Calculated properties

r2SCAN+rVV10 predicts that Sc<sub>5</sub>In<sub>2</sub>N<sub>7</sub> in C2/m (C2/m-type order, 48% pairs of dissimilar atoms) (remark: doubtful: it includes the strain energy of another functional's geometry) has a ΔE relative to the C2/m ordered structure (38% unlike pairs) of 6.168 meV atom⁻¹.